Computed values

Within hybrid DFT (HSE06), La2SeSO6Cl2 (Pm, monoclinic) (remark: doubtful: it includes the strain energy of another functional's geometry) is found to have a mixing enthalpy with respect to P21/m LaSeO3Cl and P21/m LaSO3Cl of 0.890 meV per atom.